Compound; Case; Theory; Remark; Infrared band strength per cell for out-of-plane polarisation [km/mol]
α-cristobalite SiO2(101) slab bearing 4.9 single silanols (≡Si-OH) per square nanometer of surface; "band of the Si-O stretch of O bonded to Mo and Si (mixed with the Mo-O stretch of O bonded to Mo and Si; one mode per cell) at the reacting site after the step O-MoOCl3* + H2S → O-MoOCl2(SH)* + HCl (earlier: MoOCl4 binds at O-H and loses Cl as HCl), 1.6 nm² cell"; rev-vdW-DF2; "not checked against measurements; the product may have lower forms"; 420
amorphous InGaZnO4 surface carrying 6.9 × 10¹⁴ OH/cm²; "band of the bend of OH bonded to Ga and In (the highest in wavenumber of 4 such; one mode per cell) at the reacting site before the step O-H* + O-AlCl2* → (O)2AlCl* + HCl (earlier: AlCl3 monomer binds at O-H and loses Cl as HCl), 1.2 nm² cell"; DFT (PBEsol); "not checked against measurements; one small patch, and a learned potential made the glass; other bonds also changed, which the equation doesn't show"; 3.2
otherwise H-terminated Si(001)-2×1; "band of the Si-Ge stretch of GeH3 bonded to Si (mixed with the motion of the slab's own bonds; one mode per cell) at the reacting site after the step Ge2H6(g) → GeH3* + GeH3* (at the two atoms of one dimer (bare Si and bare Sn)), 2.4 nm² cell"; r2SCAN+rVV10; "not checked against measurements; the product may have lower forms; less sure, as it couples to atoms that were held"; 0.1